DFT results

crystal, symmetry, theory, result
monoclinic UO₈I₂, "P2₁/c, #14", r²SCAN, effective hole mass parallel to b 4.3 mₑ; hole band mass in a direction inclined at 7° to [001] 6.2 mₑ; hole effective mass at 7° from the a* axis 12 mₑ
Ca(N3)2, Fddd, r²SCAN, elastic tensor component C44 19.7 GPa; elastic tensor component C55 17.5 GPa; elastic tensor component C66 45.0 GPa
triclinic C₂₂H₂₆CdN₈O₆, "P1̄, #2", r2SCAN+rVV10, electron effective mass at 11° from the a axis 16 mₑ; electron effective mass at 14° from the normal to the ac plane 33 mₑ
trigonal TiRaTeO₆, "P3̄1c, #163", r2SCAN shifted to the HSE06 gap, optical absorption edge at 1 μm⁻¹ (direct transitions only) 4.80 eV; computed absorption edge offset above Eg 0.75 eV; optical absorption edge at 10 μm⁻¹ (direct transitions only) 5.15 eV; direct absorption coefficient at 589 nm 0.00 per μm; ideal solar cell efficiency for a 0.5 μm thick absorber with direct absorption only 0.0 %